Calculated properties

Cr$_2$CoTe$_4$ (space group #12) by r2SCAN with spin–orbit coupling → Co orbital moment for magnetization along [0.55 0 1] 0.067 μ_B, Cr orbital moment for magnetization along [0.55 0 1] 0.021 μ_B, Co orbital moment for magnetization along [−0.39 0 1] 0.071 μ_B, Cr orbital moment for magnetization along [−0.39 0 1] 0.020 μ_B
AlZn$_2$Rh$_4$Mg (space group #123) by r2SCAN → hyperbolic bandwidth 0.00 eV
Nb$_2$Mg$_4$O$_9$ (space group #165), niobium-on-magnesium antisite (Nb$_\text{Mg}$), Wyckoff position 4d (1/3, 2/3, 0.31) by r2SCAN with HSE06 band edges → E$_{ZPL}$ (hole capture, initial charge +2) 3.50 eV, relaxation energy for hole capture in charge state +2 1.17 eV, avg. phonon energy (h⁺ capture at q = +2) 71 meV, S (Huang–Rhys, lower bound) for h⁺ capture at q = +2 16.5, classical barrier ΔE$_b$ for non-radiative hole capture in the +2 charge state 1.16 eV, peak emission energy E$_{em}$ for hole capture at charge +2 (if radiative) 2.33 eV
Ba2InTaO6 (space group Fm-3m), In vacancy by HSE06 → (3+/2+) triple donor level above the valence band 0.80 eV, (2+/+) double donor level above the valence band 1.03 eV, (2+/+) double donor level below the conduction band 4.85 eV, (+/0) donor level above the valence band 1.16 eV, (+/0) donor level below the conduction band 4.72 eV
SrAs2O6 (space group P-31m), holes by HSE06 with spin–orbit coupling (remark: The holes are so heavy that they may hop rather than move in bands, which the calculation assumes) → S at carrier concentration 1e+18 cm⁻³ and T = 600 K 887 μV/K, S at carrier concentration 1e+19 cm⁻³ and T = 600 K 689 μV/K, S at carrier concentration 1e+20 cm⁻³ and T = 600 K 491 μV/K, S at carrier concentration 1e+21 cm⁻³ and T = 600 K 292 μV/K
In$_4$IrBa (space group #51) by r2SCAN → electric field gradient (EFG) V$_{zz}$ at iridium nuclei -2.03 ×10²¹ V/m², electric field gradient asymmetry η at the iridium nucleus 0.86
vertical BiTeBr/WSe$_2$ heterostructure of monolayers by r2SCAN+rVV10 (remark: unreliable, as it has next to no gap) → interface dipole (ID) 0.051 eV
NiNbSi$_2$ (space group #129) by r2SCAN with spin–orbit coupling → niobium orbital moment m$_{orb}$ for S ∥ c 0.007 μ_B, orbital moment of Ni for a-axis magnetisation 0.019 μ_B
rhombohedral TiBaO$_3$ (space group #160), cobalt at the titanium position (Co$_\text{Ti}$) by r2SCAN with HSE06 band edges → E$_{ZPL}$ (hole capture, initial charge -2) 2.08 eV, relaxation energy for hole capture in charge state -2 0.72 eV, avg. phonon energy (h⁺ capture at q = -2) 64 meV, S (Huang–Rhys, lower bound) for h⁺ capture at q = -2 11.2, classical barrier ΔE$_b$ for non-radiative hole capture in the -2 charge state 0.64 eV, peak emission energy E$_{em}$ for hole capture at charge -2 (if radiative) 1.36 eV
GaPO3S (space group P1) by r2SCAN → root-mean-square displacement of Ga along one axis at 298 K 0.100 angstrom, root-mean-square displacement of P along one axis at 298 K 0.094 angstrom, root-mean-square displacement of O along one axis at 298 K 0.117 angstrom, root-mean-square displacement of S along one axis at 298 K 0.139 angstrom
Pb3GeO5 (space group P21) by r2SCAN → electron polaron effective mass 1.4 m_e
GaCa$_8$Ge$_2$ (space group #12) by r2SCAN → absolute value of the nuclear quadrupole coupling constant of germanium 8.17 MHz, highest pure quadrupole resonance frequency of germanium 1.27 MHz
Lu$_2$SrO$_4$ (space group #63), holes by HSE06 with spin–orbit coupling → S at carrier concentration 1e+18 cm⁻³ and T = 900 K 802 μV/K, S at carrier concentration 1e+19 cm⁻³ and T = 900 K 604 μV/K, S at carrier concentration 1e+20 cm⁻³ and T = 900 K 406 μV/K, S at carrier concentration 1e+21 cm⁻³ and T = 900 K 216 μV/K
NbPaMn$_2$O$_8$ (space group #1) by r2SCAN+U → splitting between the top valence band and the next same-spin band 0.01 eV
In$_2$YLa (space group #47) by r2SCAN → antiferromagnetic-to-paramagnetic transition temperature 59 K
Al$_2$Co$_3$Hf (space group #164) by r2SCAN with spin–orbit coupling → magnetic anisotropy energy density 0.23 MJ/m³, magneto-crystalline anisotropy energy E$_{MCA}$ 0.037 meV per magnetic atom
ZnIrCoNb (space group #216) by r2SCAN → Weiss constant θ 119 K
PtS$_2$ (space group #166), missing sulfur atom (v$_\text{S}$) by DD-RSH-CAM → (-/2-) double acceptor level above the valence band 2.04 eV, (-/2-) double acceptor level below the conduction band 0.10 eV
Fm-3m Pt(110) on P21/m Bi2In4S9(001) by r2SCAN+rVV10 with HSE06 band edges (remark: this method failed a lab check: a barrier's change between two metals on one substrate) → n-type SBH 0.72 eV
Fd-3m Si(100) on Pnma BiCuS2(001) by r2SCAN+rVV10 with HSE06 band edges (remark: this method missed its lab check) → barrier height for holes going from the film to the substrate 0.19 eV, barrier height for electrons going from the substrate to the film 0.22 eV
Ge$_{0.938}$Rh$_{0.062}$Se (space group #62), configurationally random alloy by r2SCAN+rVV10 (remark: The cell didn't keep the structure that is given, since its layers have bonded to each other (one Rh-Se contact between them has closed from 3.36 to 2.47 Å), so its values are those of a distorted form) → mean bond length d$_{av}$(Ge–Se) 2.55 angstrom, mean bond length d$_{av}$(Rh–Se) 2.59 angstrom
orthorhombic perovskite ScYO$_3$, magnesium at the scandium position (Mg$_\text{Sc}$), at the allowed chemical potentials that minimize its formation energy by r2SCAN with HSE06 band edges → formation energy with the Fermi level at midgap -0.59 eV
Zn$_4$PtMg (space group #191) by r2SCAN → electric field gradient (EFG) V$_{zz}$ at platinum nuclei 5.44 ×10²¹ V/m², electric field gradient asymmetry η at the platinum nucleus 0.10
SrFe2Al9 (space group P6/mmm) by r2SCAN with spin–orbit coupling → iron orbital moment m$_{orb}$ for S ∥ c 0.023 μ_B, orbital moment of Fe for a-axis magnetisation 0.031 μ_B